At the PET-MAD-S 1.6 (machine-learned potential) level, InGaN₂ (#156) shows a ΔEf of -0.32 eV atom⁻¹.

According to DFT-LDA, In₄Sb₃As (#215) (remark: doubtful: it includes the strain energy of another functional's geometry) has a ΔEf of -0.07 eV atom⁻¹.

At the r2SCAN+D3(BJ) level, Sb₄S₃Se₃ (#6) shows a ΔEf of -0.33 eV atom⁻¹.

At the GGA-PBEsol level, Ni6Cd2HgPb3 (P-6m2) (remark: doubtful: it includes the strain energy of another functional's geometry) shows a ΔEf of 0.02 eV atom⁻¹.

According to PET-OMAD-S+D3(BJ) (machine-learned potential), a sheet of HfZrS₄ (#10) (1-layer slab) has a ΔEf of -1.55 eV atom⁻¹.

According to GGA-PBE, ZrHf3O8 (C222) has a ΔEf of -3.54 eV atom⁻¹.

At the vdW-DF-C09 level, Hf3N4 (Fd-3m) (remark: doubtful: it includes the strain energy of another functional's geometry) shows a ΔEf of -2.09 eV atom⁻¹.

According to TPSS, Ti₂V₂Si₃Ge (#42) (remark: doubtful: it includes the strain energy of another functional's geometry) has a ΔEf of -0.44 eV atom⁻¹.

According to DFT-LDA, a sheet of MoTe₄Br (#2) (1-layer slab) (remark: doubtful: it includes the strain energy of another functional's geometry) has a ΔEf of -0.20 eV atom⁻¹.

According to AM05, TiSi3C4 (P3m1) (remark: doubtful: it includes the strain energy of another functional's geometry) has a ΔEf of -0.13 eV atom⁻¹.

According to PBE+D3(BJ), a sheet of VNbAs₂Br₂ (#8) (1-layer slab) has a ΔEf of -0.30 eV atom⁻¹.

At the SevenNet-0 (machine-learned potential) level, MgGeAsP (#24) shows a ΔEf of -0.31 eV atom⁻¹.

At the GGA-PBE level, Ba₃SrCa₂Mo₂O₁₂ (#115) shows a ΔEf of -2.70 eV atom⁻¹.

At the SevenNet-0 (machine-learned potential) level, AlIn₃BP₅ (#8) shows a ΔEf of -0.18 eV atom⁻¹.

At the GGA-PBEsol level, HfZr₂W₃N₆ (#143) shows a ΔEf of -1.08 eV atom⁻¹.

According to DFT-LDA, In₁₀AlGaN₁₂ (#121) (remark: doubtful: it includes the strain energy of another functional's geometry) has a ΔEf of -0.35 eV atom⁻¹.